NiRu₄ [Immm, No. 71] by SOGGA -> electronic DOS in a window of about ±0.2 eV centered on the Fermi energy 0.973 states/eV per atom
RhLaGe [C2/m, No. 12], (110) surface plane, film 8.2 angstroms in thickness by r²SCAN+SOC -> electronic DOS in a window of about ±0.2 eV centered on the Fermi energy 0.809 states/eV per atom
Al₂Zn₃Cu₄ [P3̄m1, No. 164], (101̄0) surface plane, film 10.8 angstroms in thickness by DFT-PBEsol -> electronic DOS in a window of about ±0.2 eV centered on the Fermi energy 0.319 states/eV per atom
HfCu₂P₂ [P3̄m1, No. 164], (0001) surface plane, film 12.1 angstroms in thickness by DFT-PBEsol -> electronic DOS in a window of about ±0.2 eV centered on the Fermi energy 0.172 states/eV per atom
Cu₂LaMg, slab model of the (101̄0) surface, thickness ~8 Å, Ag replacing the outermost Cu atoms by DFT-r2SCAN -> electronic DOS in a window of about ±0.2 eV centered on the Fermi energy 0.657 states/eV per atom
Pd₂NbZr₃, slab model of the (110) surface, ~10 Å thick ({110} of the parent cubic lattice), outermost Pd replaced by Cu by DFT-PBEsol -> electronic DOS in a window of about ±0.2 eV centered on the Fermi energy 1.384 states/eV per atom
ErTl [Pm-3m] by DFT-PBEsol -> electronic DOS in a window of about ±0.2 eV centered on the Fermi energy 3.996 states/eV per atom, average electron speed at the Fermi level 0.992 10⁵ m/s, spin polarization near the Fermi level -86.27 %, largest local magnetic moment (spin contribution) 2.404 μ_B
Ni₂HfSi₂ [I4/mmm, No. 139] by DFT-PBEsol -> electronic DOS in a window of about ±0.2 eV centered on the Fermi energy 0.521 states/eV per atom